cubic Gd7Rh17 (P-43m, #215)
functional: r2SCAN
maximum on-site magnetic moment: 7.11 μ_B
net magnetization: 1.32 T
magnitude of the spin polarisation of the Fermi-level density of states: 20 %

GdBi5Ge6Te15 (P31m)
functional: r2SCAN+rVV10
remark: the magnetic order is undecided
maximum on-site magnetic moment: 7.04 μ_B
net magnetization: 0.10 T
energy of the lowest non-ferromagnetic order relative to the ferromagnetic state: 0.0 meV per magnetic atom

orthorhombic Mg3W2O10 (Pbcn, #60)
functional: r2SCAN
remark: the magnetic order is undecided
maximum on-site magnetic moment: 0.84 μ_B
net magnetization: 0.14 T
energy of the lowest non-ferromagnetic order relative to the ferromagnetic state: 0.0 meV per magnetic atom

La7Cu6RhO21 (R-3)
functional: r2SCAN
maximum on-site magnetic moment: 0.82 μ_B
net magnetization: 0.06 T
magnitude of the spin polarisation of the Fermi-level density of states: 49 %

BiCu2O4 (I41/a)
functional: PBEsol
remark: the magnetic order is undecided
maximum on-site magnetic moment: 0.11 μ_B
net magnetization: 0.06 T
magnitude of the spin polarisation of the Fermi-level density of states: 43 %
energy of the lowest non-ferromagnetic order relative to the ferromagnetic state: 2 meV per magnetic atom

tetragonal ZnNiGeO4 (P4122, #91)
functional: r2SCAN+U
maximum on-site magnetic moment: 1.68 μ_B
net magnetization: 0.00 T
energy of the lowest non-ferromagnetic order relative to the ferromagnetic state: -3 meV per magnetic atom

monoclinic CaCo2Te3O8Cl2 (P21/c, #14)
functional: r2SCAN+U+rVV10
maximum on-site magnetic moment: 2.59 μ_B
net magnetization: 0.00 T
energy of the lowest non-ferromagnetic order relative to the ferromagnetic state: -3 meV per magnetic atom

tetragonal Ba2ScZrSn2 (P-4m2, #115)
functional: r2SCAN+rVV10
maximum on-site magnetic moment: 0.88 μ_B
net magnetization: 0.00 T
magnitude of the spin polarisation of the Fermi-level density of states: 0.00 %
energy of the lowest non-ferromagnetic order relative to the ferromagnetic state: -12 meV per magnetic atom